{"compound": "Cd3SnS2Te2", "space_group": "P4/mmm", "system": "at 0.5 GPa", "method": "vdW-DF-cx", "mean density of states in a window of roughly ±0.2 eV centred on EF [states/eV per atom]": 0.193}
{"compound": "Ti2SiGe", "space_group": "C2/m", "method": "PET-MAD-S 1.6 (machine-learned potential)", "polycrystalline shear modulus in the Voigt-Reuss-Hill approximation [GPa]": 38.63, "isotropic Young's modulus in the Voigt–Reuss–Hill (VRH) scheme [GPa]": 104.9}
{"compound": "Li2TaNbO6", "space_group": "R3", "method": "AM05", "remark": "doubtful", "me* [m_0]": 1.22}
{"compound": "SnMgO2", "space_group": "P4/nmm", "method": "PBE+D3(BJ)", "volumetric mass density [g/cm3]": 5.028, "average nearest-neighbor distance ⟨dNN⟩ [Å]": 2.061, "unit cell dimension a [Å]": 3.879, "c [Å]": 7.683, "mean distance d_avg of the 4 nearest atoms from the Mg site [Å]": 1.997}
{"compound": "NaFeHf2O6", "space_group": "Amm2", "method": "r2SCAN", "remark": "not the ground state", "total magnetic moment per atom [Bohr magnetons per atom]": 0.50}
{"compound": "rock-salt tin(II) telluride", "system": "+2.25% (0001) biaxial strain, out-of-plane dimension fixed", "experiment": "unstrained SnTe (rock salt, Fm-3m): zone-centre TO phonon = 3.2 meV (4 K)", "method": "PBE", "remark": "without LO-TO splitting", "highest phonon wavenumber at q = 0 (without LO–TO splitting) [1/cm]": 62}
{"compound": "Sr3HfTi2O9", "space_group": "P4/mmm", "system": "+1% biaxial strain in the (100) plane", "method": "r2SCAN", "c [Å]": 12.01, "volumetric mass density [g/cm3]": 5.874, "average nearest-neighbor distance ⟨dNN⟩ [Å]": 2.136, "shortest Hf nearest-neighbour distance [Å]": 1.987, "longest Hf–X distance (X = first-shell neighbor) [Å]": 2.103, "strain perpendicular to the (100) plane [%]": -0.516}
{"compound": "Mn3Pt3SbP2", "space_group": "P-6", "system": "in the Mn3Ni3SbP2 lattice", "method": "PBE", "mean density of states in a window of roughly ±0.2 eV centred on EF [states/eV per atom]": 0.570, "spin polarization ratio near the Fermi energy [%]": -60.89, "largest atomic spin magnetic moment [μ_B]": 2.317}
{"compound": "Ti2Nb3N5", "space_group": "R-3m", "method": "PBE", "B0 [GPa]": 295}
{"compound": "BiSbTe3", "system": "2D sheet, +0.75% in-plane biaxial strain", "method": "rSCAN", "electron affinity (EA) [eV]": 4.40}
{"compound": "AlIn2GaO6", "space_group": "R3", "system": "-4.5% biaxial strain in the (0001) plane, other dimensions held", "method": "PBEsol", "theoretical band gap Eg [eV]": 2.59}
{"compound": "Cr7MoN8", "space_group": "Cm", "method": "PBE", "remark": "doubtful", "unit cell dimension a [Å]": 9.499, "lattice parameter b [Å]": 5.488, "c [Å]": 5.181, "volumetric mass density [g/cm3]": 7.032, "average nearest-neighbor distance ⟨dNN⟩ [Å]": 1.987, "β angle of the conventional unit cell [deg]": 90.06}